According to PBEsol on HSE06 geometries, an Y_Hf-V_O pair in ferroelectric orthorhombic HfO₂ (charge 0, spin 1/2, on the O site with 3 Hf at a mean 2.10 Å, about C1 symmetry, nucleus: O with 4 Hf at 2.09 to 2.33 Å, 2.2 Å from the atom with the most spin) (remark: the electron may be partly the host's own) has a Fermi contact hyperfine coupling a_iso of ¹⁷O of -13.4 MHz, a ¹⁷O dipolar hyperfine coupling T (A∥ = a_iso + 2T) of -4.45 MHz and an integrated spin magnetization in the atom's Voronoi volume of 0.071 electrons.

According to HSE06, Co on Hf's site in HfZrO4 (Pc) (polar orthorhombic phase, Hf and Zr in alternate (001) planes, charge -1, spin 2, about C1 symmetry, nucleus: O with 2 Zr at 2.00 to 2.13 Å and 1 Co at 2.01 Å, 2.01 Å from the atom with the most spin) has a Fermi contact hyperfine coupling a_iso of ¹⁷O of -14.7 MHz, a ¹⁷O dipolar hyperfine coupling T (A∥ = a_iso + 2T) of -4.95 MHz, a ¹⁷O quadrupole coupling constant of -2.77 MHz, an electric field gradient asymmetry parameter of 0.83, an integrated spin magnetization in the atom's Voronoi volume of 0.116 electrons and an integrated s spin density inside the atomic PAW sphere of 0.008 electrons.

According to DD-PBE0 on HSE06 geometries, C on O's site next to Zn on Al's site in α-Al2O3 (R-3c) (charge 0, spin 1/2, about C1 symmetry, nucleus: O with 3 Al at 1.82 to 2.03 Å and 1 Zn at 2.11 Å, 2.55 Å from the atom with the most spin) (remark: this charge is never the stable one) has a Fermi contact hyperfine coupling a_iso of ¹⁷O of -35.9 MHz, a ¹⁷O dipolar hyperfine coupling T (A∥ = a_iso + 2T) of -11.1 MHz, a ¹⁷O quadrupole coupling constant of 1.82 MHz and an integrated spin magnetization in the atom's Voronoi volume of 0.066 electrons.

At the HSE06 level, a Cl_O-Mg_Ga pair in β-Ga₂O₃ (charge +1, spin 1/2, on the O site with 3 Ga at a mean 1.91 Å and the Ga site with 6 O at a mean 2.00 Å, about C1 symmetry, nucleus: O with 2 Ga at 1.92 to 2.09 Å and 1 Mg at 2.17 Å, with the most spin) shows a Fermi contact hyperfine coupling a_iso of ¹⁷O of -52.4 MHz, a ¹⁷O dipolar hyperfine coupling T (A∥ = a_iso + 2T) of -129 MHz, a ¹⁷O quadrupole coupling constant of -13.9 MHz, an electric field gradient asymmetry parameter of 0.45, an integrated spin magnetization in the atom's Voronoi volume of 0.876 electrons and an integrated s spin density inside the atomic PAW sphere of 0.013 electrons.